First-principles data

At the hybrid DFT (HSE06) level, a neutral Al-on-Sb antisite defect in ordered AlP0.375As0.5Sb0.125 in Pm, No. 6 (64-atom cell, from the pure elements) shows a defect formation energy of 2.28 eV.
According to r2SCAN+rVV10, neutral interstitial Y in CaY3Ag4 in P4/mmm, No. 123 (32-atom cell, from the pure elements) has a defect formation energy of 3.20 eV.